Calculations on ScInN2 [R3m] (at 10 GPa) with GGA-PBEsol (remark: doubtful) yield a c-axis κ_lat at 300 K of 32.74 W/mK.